First-principles data

With B3LYP-D4/C-PCM with no outer waters, we obtain for [Zn(C₄H₄NO₂)(H₂O)₅]+ in aqueous media (octahedral, singlet, ligand bound by 1 amide N; ligand, in any protonation state: succinimidate) a bond length from Zn to the ligand's amide N of 2.094 Å, a shortest Zn–O(aqua) bond length of 2.130 Å and a longest Zn–OH2 bond length of 2.185 Å.